[DFT (r2SCAN)] MgZr3Pd12 (P4/mmm, tetragonal), neutral Mg-on-Pd antisite defect (site 3 of 5), 32-atom cell: density of electronic states g(E) within roughly 0.4 eV on either side of the Fermi level = 0.171 states/eV per atom